Simulation summary

With r2SCAN-L, we obtain for orthorhombic VTaO4 (space group Pmc2_1, No. 26) a volume of 12.2 Å³ per atom.

Calculations on monoclinic Sn4Co2Pd (space group C2/m, No. 12) (+1.6% biaxial strain in the (100) plane) with r2SCAN yield a volume of 18.9 Å³ per atom.